- Cu interstitial solute at the (10-12) TB in WC-type TaN, most favorable segregation site, 1 solute per 0.69 nm²: r2SCAN shortest Cu-N distance from the solute 1.94 Å, shortest Cu-Ta distance from the solute 2.35 Å, Bader charge of the Cu solute -0.98 e, Hirshfeld magnetic moment of the Cu solute 0.00 μB, Voronoi volume of the Cu solute 12.7 Å³
- Cu substituting for Co at the coincidence interface of Si-terminated CoSi2(111) with N-terminated WC-type TaN(0001), ground-state solute site, one solute per 0.86 nm² of interface, lattice-matched at 7:12 surface cells with a 10.9° twist, TaN strained by -2.2% and -2.2%: r2SCAN (remark: an idealized interface, with no sites tried inside the TaN; a lower structure may exist; the clean interface may be only metastable) shortest Cu-N distance from the solute 2.35 Å, shortest Cu-Si distance from the solute 2.37 Å, Bader charge of the Cu solute -0.28 e, Voronoi volume of the Cu solute 11.9 Å³